r²SCAN+rVV10 predicts that the reaction Si-N + HCl → Si-Cl + H-N of one molecule with one Si-N bond in glassy Si$_{2}$N$_{2}$O (at one 1.76 Å bond picked as typical, with the attacked Si bonded to 1 O and 3 N, and the leaving N to 3 Si at angles of 134° and 139° to the bond, before the molecule comes) (remark: a learned potential made the glass) has a Bader charge of the attacked Si of 3.11 e and a Bader charge of the leaving N of -2.26 e.
r²SCAN+rVV10//rev-vdW-DF2 gives F transfer from adsorbed MoF$_{3}$ to the Mo/Si-terminated tetragonal MoSi$_{2}$(110) surface to give MoF$_{2}$* and F* (remark: the same calculation in rev-vdW-DF2 missed its lab check) an activation barrier from the adsorbed reactant of 0.88 eV.
DFT (r2SCAN) gives F on O's site next to Ti on Hf's site in monoclinic HfO2 (P21/c) (on the O site with 3 Hf neighbours at a mean 2.08 Å, net spin 0 μB at charge +1 and 1 μB at charge 0, in a metastable form at charge 0) (remark: the host also self-traps holes; such barriers missed their lab check, and real ones can be far lower) a classical capture barrier from the configuration-coordinate curves (hole capture at charge 0) of 1.20 eV and a Marcus capture barrier (hole capture at charge 0) of 1.01 eV.
DFT (r2SCAN) predicts that a pair made of a C-on-Si antisite defect and a C-on-Si antisite defect in 4H-SiC (4H polytype, charge +2, on the Si site with 4 C at 1.88 to 1.89 Å) has a Bader charge of C (one atom 1.5 Å from the defect's centre) of -1.16 e, a Bader charge of C (one atom 1.7 Å from the defect's centre, the lower in value of 2 sorts there) of -0.02 e, a Bader charge of C (one atom 1.7 Å from the defect's centre, the higher in value of 2 sorts there) of 0.06 e, a Bader charge of C (mean over 2 atoms 2.1 Å from the defect's centre) of -1.79 e, a Bader charge of C (mean over 2 atoms 2.4 Å from the defect's centre) of -1.93 e and a Bader charge of Si (mean over 2 atoms 2.4 Å from the defect's centre) of 2.67 e.
rev-vdW-DF2 gives an ordered monolayer of the carboxylic acid C5H10O2 (R-COOH → RCOO* + ½ H2, R = butyl) on bare WC(0001), ending in W (4.55 molecules per nm², 1 per cell) (remark: not checked against measurements) a work function of the uncoated surface of 5.12 eV.
r²SCAN ΔSCF on HSE06 geometries predicts that a Si atom (bonded to 1 O at 1.64 Å, 1 Cl at 2.04 Å and 2 Si at 2.36 to 2.37 Å; bonded to the added Cl; 0.5 Å into the Si from the Si/SiO2 interface at the channel's lower face) at a Si dangling bond (backed by two Si and one O) with added Cl (charge 0; 0.4 Å into the amorphous SiO2 from the Si/SiO2 interface at the channel's lower face) in a stack of HfO$_{2}$/SiO$_{2}$/Si(001) stack with La doping in the dielectric (remark: atoms' shifts narrowly missed their lab check; one small model of the interface; the frozen core made Si's shifts 12% too large in test molecules) has a core-level Si 2p binding-energy shift (relative to the same atom without the defect) of 0.63 eV.
r²SCAN molecular dynamics gives the recoil ejection of Ga(OH) from the surface of GaN(0001) with OH on three in four of the top Ga atoms and H$_{2}$O on the rest (kick along the outward normal to the group Ga(OH) as a whole, which has 3 Ga-N bonds to the surface and whose Ga lies 2.34 Å below the highest atom, 1.05 nm² cell at 0 K, one trajectory after a recoil of 11.01 eV) a gain in potential energy (at 11.8 fs) of 1.47 eV, a gain in potential energy (at 22.3 fs) of 3.61 eV, a gain in potential energy (at 37.3 fs) of 6.54 eV, a gain in potential energy (at 56.8 fs) of 7.93 eV, a gain in potential energy (at 82.3 fs) of 8.44 eV and a gain in potential energy (at 112.3 fs) of 8.68 eV.
HISS predicts that a vacancy of O next to a vacancy of O in α-quartz SiO2 (P3221) (net spin 0 μB at charge +2 and 1 μB at charge +1) (remark: one charge is never the lowest (negative U); an unsure charge correction; such values missed their lab check) has a relaxation energy (charge +2, from the geometry of charge +1) of 1.73 eV, a Huang Rhys factor (charge +2, from the geometry of charge +1) of 45, an effective phonon energy (charge +2, along the +2/+1 configuration coordinate) of 33 meV, a relaxation energy (charge +1, from the geometry of charge +2) of 1.82 eV, a Huang Rhys factor (charge +1, from the geometry of charge +2) of 38 and an effective phonon energy (charge +1, along the +2/+1 configuration coordinate) of 42 meV.
r²SCAN+rVV10 predicts that the reaction Si-Si + HCl → Si-Cl + H-Si of one molecule with one Si-Si bond in amorphous hydrogenated silicon-rich nitride (SiN:H) with 13 atomic percent hydrogen (simulation cell Si$_{52}$N$_{56}$H$_{16}$) (at one 2.44 Å bond picked as typical, with the attacked Si bonded to 3 N and 1 Si, and the leaving Si to 3 N and 1 Si at angles of 90°, 114° and 119° to the bond) (remark: the glass is a bond-switching model) has a zero-point correction to the energy of the molecule beside the bond before it reacts (relative to the free gas and the empty glass) of 0.11 eV, a zero-point correction to the transition-state energy (relative to the free gas and the empty glass) of 0.07 eV and a zero-point correction to the reaction energy (from the free gas and the empty glass) of 0.14 eV.
optB88-vdW//rev-vdW-DF2 predicts that CH$_{3}$CH(CH$_{3}$)OH* → CH$_{3}$C(CH$_{3}$)OH* + H* on ethylbenzene-precovered Mo(110) (1.7 molecules/nm²) (1.75 nm² cell, PhEt: ethylbenzene) (remark: the same calculation in rev-vdW-DF2 missed its lab check on clean surfaces' barriers; the search may have missed a lower arrangement of the layer; any barrier to entering the layer is left out) has an energy of the transition state relative to the gas-phase reactant of 0.13 eV.
r²SCAN molecular dynamics predicts that the recoil ejection of O from the surface of O/Ru(10$\bar{1}$0) at a coverage of 2.2 atoms/nm² (kick along the outward normal to the O atom, which has 3 O-Ru bonds to the surface and is outermost, 0.92 nm² cell at 0 K, one trajectory after a recoil of 6.315 eV) has a magnetic moment within the O's atomic spheres (at 6.38 fs) of 0.01 μB, a magnetic moment within the O's atomic spheres (at 14.24 fs) of 0.83 μB, a magnetic moment within the O's atomic spheres (at 24.53 fs) of 1.12 μB, a magnetic moment within the O's atomic spheres (at 37.46 fs) of 1.28 μB, a magnetic moment within the O's atomic spheres (at 55.93 fs) of 1.38 μB and a magnetic moment within the O's atomic spheres (at 76.79 fs) of 1.42 μB.
PBEsol ΔSCF on r²SCAN+rVV10 geometries gives a C atom (bonded to O and 2 C) of intact adsorbed acetylacetone (enol) on hydroxylated wurtzite ZnO(0001) (5.6 bridging OH/nm²) (coverage 0.92 per nm²) (remark: the slab has an unscreened polarization field; the slab's own field lowers the top's lines by roughly 0.2 eV against the substrate's; at best metastable, as a reacted form is lower; a bond of the surface opens; less sure, as electrons probably drifted into a level that the hole pulls down) a core-level C 1s binding energy (from the vacuum level of the adsorbate-free surface, calibrated to one measured line) of 289.85 eV.
HSE06 on r²SCAN geometries predicts that interstitially incorporated Mo in amorphous GeS$_{2}$ (charge +2, Fermi level at mid-gap, mean over cells' lowest sites) (remark: not checked against measurements; a learned potential made the glass; the guest binds to a flaw of the glass in some cells; an electronic state is unsure) has a solution energy (against a free Mo atom) of -4.03 eV.
hybrid DFT (HSE06) gives near-interface oxygen vacancy in a-ZrO$_{2}$/a-Al$_{2}$O$_{3}$ (2.0 Å into the amorphous ZrO2 from interface 1, at a site bonded to 3 Zr) (remark: one site in one model; the glass itself may hold the carrier; not converged with the cell's size; this method missed its lab check; includes rebonding) a mass-weighted displacement ΔQ between the charge states (0/-1) of 7.2 amu^½ Å.
r²SCAN on HSE06 geometries predicts that Ga on Hf's site next to N on O's site in HfZrO4 (Pc) (polar orthorhombic phase, Hf and Zr in alternate (001) planes, charge -1, spin 1/2, on the O site with 2 Hf and 1 Zr at a mean 2.11 Å, about C1 symmetry, nucleus: O with 1 Hf at 2.00 Å, 1 Ga at 2.10 Å and 1 Zr at 2.11 Å, 2.7 Å from the atom with the most spin) (remark: this charge is never the stable one) has a net spin on the atom (in its Voronoi cell) of 0.022 electrons.
r²SCAN on HSE06 geometries predicts that a pair made of a N-site vacancy and a Mg substitutional on B in h-BN (P6$_{3}$/mmc, no. 194) (at the measured lattice, charge +1, spin 1/2, about Cs symmetry, nucleus: N with 3 B at 1.44 Å, 2.44 Å from the atom with the most spin, mean of 2 alike) (remark: in a test radical the isotropic part was over 25% off the all-electron value) has an isotropic ¹⁴N hyperfine coupling a of 5.66 MHz and an axial ¹⁴N hyperfine coupling b (A∥ = a + 2b) of 1.86 MHz.
r²SCAN+rVV10 predicts that perovskite SrTiO3 with 2 Na for Sr and 2 Nb for Ti in 8 formula units (one quasi-random cell, stress-free, space group P1) (remark: not checked against measurements; functionals give different space groups) has a computed band gap of 2.41 eV.
r²SCAN ΔSCF gives a pair made of a H interstitial defect and a La substitutional on Hf in hafnon (HfSiO$_{4}$) (charge 0, atom: Si with 4 O at 1.58 to 1.70 Å, 2.2 Å from the defect) (remark: such values missed their lab check; the frozen core may make Si's shifts 10 to 20% too large) a core-level Si 2p binding-energy shift (relative to the perfect crystal) of 0.45 eV, an initial-state part of the Si 2p shift (relative to the perfect crystal) of 0.40 eV and a final-state (screening) part of the Si 2p shift (relative to the perfect crystal) of 0.05 eV.
r²SCAN+rVV10 on r²SCAN geometries gives cleavage through a sheet of Bi on Rh sites in the (111) plane of Rh (Fm-3m) (4.0 Bi per nm² or 1 per 4 primitive cells of the plane, neutral cell, cut between atomic planes 2.19 Å apart) (remark: not checked against measurements) a relaxed work of separation (both faces together) of 3.75 J/m².
DFT (PBEsol) gives the band of the symmetric Si-C stretch of CH3 bonded to Si (one mode per cell) at the reacting site after the step SiMe3* → SiMe2* + Me* (earlier: SiMe3(NMe2) dissociates at its bond to NMe2) on bare Ir(111) (1.0 nm² cell) (remark: the product may have lower forms) a mean length of the stretching bonds of 1.887 Å.
DFT (r2SCAN) gives an O atom (bonded to 1 In and 2 Ga; 3.31 Å from the defect) at interstitial H (charge -1; as a hydroxyl; nearest metals Ga at 2.5 Å, In at 2.6 Å, In at 2.6 Å, Ga at 2.6 Å and In at 3.1 Å) in amorphous In-Ga-Zn oxide (In:Ga:Zn = 3:1:1) (remark: not checked against measurements; a learned potential made the glass; metals trap two of the electrons, and in HSE06 such forms are almost never as stable as charge +1; without the cell's charged background, about 0.2 eV higher per unit of positive charge; with the core hole its sign may differ) an initial-state O 1s binding-energy shift (relative to its element's mean in the defect-free film) of -0.09 eV and an initial-state O 1s binding-energy shift (relative to the same atom without the defect) of 0.46 eV.
DD-r²SCAN predicts that Zn on Zr's site in monoclinic ZrO2 (P21/c) (net spin 0 μB at charge 0 and 1 μB at charge -1) (remark: one charge is never the lowest (negative U); such values missed their lab check) has a relaxation energy (charge -1, from the geometry of charge 0) of 4.04 eV.
transition-state theory on RPBE with r²SCAN+rVV10's prefactor gives a single Ir adatom at a triangular-microfacet step edge (B step) on the (0001) face of Re (remark: the same calculation in r2SCAN+rVV10 missed its lab check on barriers) a rate per path of hopping along the step's foot (25 °C) of 1.1 s⁻¹, a rate per path of hopping along the step's foot (100 °C) of 290 s⁻¹, a rate per path of hopping along the step's foot (250 °C) of 170000 s⁻¹ and a rate per path of hopping along the step's foot (400 °C) of 5.8e+06 s⁻¹.
G0W0@ωB97X-D3(BJ)//ωB97X-D3(BJ) predicts that gaseous SnCl3(dmae) (name: trichloro(2-dimethylaminoethoxo)tin) (remark: not checked against measurements) has a binding energy of occupied level 20 (counted from the highest, with levels of like energy grouped) of 18.1 eV, a binding energy of occupied level 21 (counted from the highest, with levels of like energy grouped) of 20.3 eV, a binding energy of occupied level 22 (counted from the highest, with levels of like energy grouped) of 22.1 eV, a binding energy of occupied level 23 (counted from the highest, with levels of like energy grouped) of 24.1 eV, a binding energy of occupied level 24 (counted from the highest, with levels of like energy grouped) of 24.3 eV and a binding energy of occupied level 25 (counted from the highest, with levels of like energy grouped) of 24.6 eV.
G0W0@ωB97X-D3(BJ)//ωB97X-D3(BJ) gives gaseous BCl2(OPh) (name: dichloro(phenoxy)borane) a binding energy of occupied level 7 (counted from the highest, with levels of like energy grouped) of 12.8 eV, a binding energy of occupied level 8 (counted from the highest, with levels of like energy grouped) of 13.0 eV, a binding energy of occupied level 9 (counted from the highest, with levels of like energy grouped) of 13.8 eV, a binding energy of occupied level 10 (counted from the highest, with levels of like energy grouped) of 14.1 eV, a binding energy of occupied level 11 (counted from the highest, with levels of like energy grouped) of 15.0 eV and a binding energy of occupied level 12 (counted from the highest, with levels of like energy grouped) of 15.5 eV.
PBEsol on HSE06 geometries gives a W substitutional on Ga in β-Ga$_{2}$O$_{3}$ (charge 0, spin 3/2, on the Ga site with 6 O at a mean 2.00 Å, about Cs symmetry, nucleus: Ga with 4 O at 1.83 to 1.87 Å, 3.33 Å from the atom with the most spin) a quadrupole coupling eQVzz/h of ⁶⁹Ga of 19.0 MHz and a net spin on the atom (in its Voronoi cell) of 0.005 electrons.
DFT (r2SCAN) gives a Sb substitutional on Rh in RhSi (Pnma, no. 62) a Bader charge of Sb of 0.23 e, a magnetic moment of Sb of 0 μB, a relaxation volume of 12.8 Å³, a shortest Sb-Si distance of 2.64 Å and a shortest Sb-Rh distance of 2.82 Å.
rev-vdW-DF2 predicts that the reaction Al(CH3CH(CH2)CH3)(dmap)* → Al(CH3CH(CH2)CH3)* + dmap* on Al/Cu-terminated θ-CuAl2(101) (dmap: 1-dimethylamino-2-propoxide) (remark: this method puts whole depositions too far uphill) has a reaction energy (each species adsorbed separately) of 0.44 eV.
DD-PBE0 on HSE06 geometries gives Ge on Mg's site in MgO (Fm-3m) (charge +1, spin 1/2, about Oh symmetry, nucleus: O with 1 Ge at 2.08 Å and 5 Mg at 2.13 to 2.15 Å, 2.08 Å from the atom with the most spin, mean of 6 alike) (remark: this charge is never the stable one) an isotropic ¹⁷O hyperfine coupling a of -95.2 MHz, an axial ¹⁷O hyperfine coupling b (A∥ = a + 2b) of -15.6 MHz, a quadrupole coupling eQVzz/h of ¹⁷O of -2.66 MHz and a net spin on the atom (in its Voronoi cell) of 0.094 electrons.
harmonic transition-state theory on r²SCAN+rVV10//rev-vdW-DF2 gives the reaction SiH$_{3}$Cl* → SiH$_{2}$Cl* + H* on Si-terminated IrSi(011) (axes b < a < c) precovered with 19.1 Ir per nm² (1.57 nm² cell) (remark: the same calculation in rev-vdW-DF2 missed its lab check on clean surfaces' barriers; an adsorbed state may be short-lived; the saddle is mainly another motion than the bond's breaking) a log10 of the backward rate constant in s⁻¹ (300 °C, per site at unit coverages) of -6.3.
hybrid DFT (HSE06) gives Rh on Ge's site in Ge4Se3S (P-1) (an ordered alloy, on the 2i site with 1 S + 2 Se neighbours at a mean 2.53 Å) a highest stable charge of 1 e.
DFT (r2SCAN) predicts that a Zn atom (bonded to 4 O; 3.22 Å from the defect) at interstitial H (charge -1; as H on metal; nearest metals Zn at 1.7 Å, Ga at 1.8 Å, Zn at 2.2 Å, Zn at 3.0 Å and Zn at 3.1 Å) in amorphous ternary oxide containing gallium and zinc in a mole ratio of 1 to 5 (remark: such values missed their lab check; a learned potential made the glass; usually not the lowest form at this charge) has a quadrupole coupling C_Q of ⁶⁷Zn of -22.5 MHz and a field-gradient asymmetry η of 0.73.